crystal	case	theory	remark	result
cubic rocksalt (B1) GaN doped with zirconium on 6.25% of the cation sites, charge-balanced by vacancies on 2.08% of the cation sites	fully relaxed, single Ga44Zr3N48 SQS	r2SCAN+rVV10	-	effective coordination number of Ga 5.9; mean bond length of Ga 2.109 Å; effective coordination number of Zr 5.8; mean bond length of Zr 2.179 Å; effective coordination number of N 5.8; mean bond length of N 2.113 Å
am-SiO2 with a surface OH concentration of 4.1 per nm²	surface O atom (bonded to Si, and to Si of the adsorbate; 0.4 Å below the adsorbate-free surface's top heavy atom) beside the adsorbed product of the step O-H* + Si(OEt)4 → O-Si(OEt)3* + EtOH, surface concentration Γ = 0.69 nm⁻²	r2SCAN ΔSCF on r2SCAN+rVV10 geometries	its lab check passed, but had no case like this; one small patch, and a learned potential made the glass; the surface is metastable, as it has a lower form; the product may have lower forms	core-level O 1s binding energy (from the vacuum level of the adsorbate-free surface, calibrated to one measured line) 537.94 eV; core-level O 1s binding-energy shift (relative to the substrate's own line) -0.27 eV; initial-state part of the O 1s shift (relative to the substrate's own line) -0.33 eV; final-state (screening) part of the O 1s shift (relative to the substrate's own line) 0.06 eV
gas-phase ion-pair formation e⁻ + GeF4(OMe2) → GeF3(OMe2)⁺ + F⁻ + e⁻	-	r2SCAN-D4//ωB97X-D3(BJ)	not checked against measurements	thermochemical threshold energy at 0 K 8.99 eV
borophosphosilicate glass with three B and two P to 14 Si (modelled as Si28B6P4O75)	one HCl molecule	transition-state theory on rev-vdW-DF2 on r2SCAN+rVV10 geometries	not checked against measurements; the glass is a bond-switching model; for the intact gas, which may also react with the glass; uncertain by an order of magnitude or more; a real film may be far more permeable; in some cells the gas reacts beyond the saddle, or the top is approximate, as no saddle converged	log10 of the permeability in mol/(m s Pa) (dilute gas, 200 °C, median over 5 cells) -26.6; log10 of the permeability in mol/(m s Pa) (dilute gas, 400 °C, median over 5 cells) -23.2; log10 of the permeability in mol/(m s Pa) (dilute gas, 900 °C, median over 5 cells) -19.8